According to r2SCAN ΔSCF, a Mo atom (bonded to 1 O at 2.23 Å and 10 Mo at 2.65 to 3.26 Å; 3.1 Å from the defect's centre; in the electrode's outer plane) at H on O's site (1.8 Å into the monoclinic HfO2(010) from the electrode's outer plane) in a stack of monoclinic HfO₂(010) between molybdenum(110) electrodes (remark: atoms' shifts narrowly missed their lab check; one small model of the interface; atoms move off their sites) has an E_B(Mo 3d, with defect) − E_B(Mo 3d, same atom without defect) of -0.22 eV.
According to HSE06 ΔSCF on r2SCAN geometries, N on S's site next to W on Mo's site in 2H-MoS2 (P63/mmc) (2H polytype, at the measured lattice, charge -1, atom: Mo with 1 N at 2.03 Å and 5 S at 2.41 to 2.42 Å, 2.0 Å from the defect) (remark: such values missed their lab check, which had only other elements) has a binding-energy shift of the Mo 3d photoemission peak from its position in the defect-free material of -0.39 eV.